| Crystal | Symmetry | Theory | Work function [eV] |
|---|---|---|---|
| tetragonal Nb₄SiS₄(100) surface | I4/mcm | PBEsol | 5.43 |